amorphous phase of TiO₂, one N2 molecule, at one cell's bottleneck, in a ring of 7 Ti and 7 O atoms, centred 1.51 Å from the nearest atom of the undisturbed glass, closest contact N to Ti 2.21 Å, at the transition state; r2SCAN+rVV10 (remark: a learned potential made the glass; bonds of the glass change; a lower path may be missing); harmonic wavenumber of the guest with the glass held still (highest mode) 2410 cm-1; harmonic wavenumber of the guest with the glass held still (2nd highest mode) 390 cm-1; harmonic wavenumber of the guest with the glass held still (3rd highest mode) 350 cm-1; harmonic wavenumber of the guest with the glass held still (4th highest mode) 320 cm-1; harmonic wavenumber of the guest with the glass held still (5th highest mode) 260 cm-1
amorphous phase of GeS₂, one CO molecule, most stable site in a single supercell, center 3.04 Å from the nearest unperturbed host atom, shortest guest–host distance d(O–S) = 3.13 Å, static; r2SCAN+rVV10 (remark: a learned potential made the glass); harmonic wavenumber of the guest with the glass held still (highest mode) 2160 cm-1; harmonic wavenumber of the guest with the glass held still (2nd highest mode) 160 cm-1; harmonic wavenumber of the guest with the glass held still (3rd highest mode) 130 cm-1; harmonic wavenumber of the guest with the glass held still (4th highest mode) 110 cm-1; harmonic wavenumber of the guest with the glass held still (5th highest mode) 80 cm-1; harmonic wavenumber of the guest with the glass held still (6th highest mode) 70 cm-1